When the (110) surface of Ni2CoFeB2 [Fmm2] (5.4 Å thick) is calculated with DFT (LDA), the magnetic moment is 0.61 μ_B/atom. When the (010) surface of VBiN2F2 [Cmmm] (15.1 Å thick) is calculated with DFT (LDA), the magnetic moment is 0.11 μ_B/atom.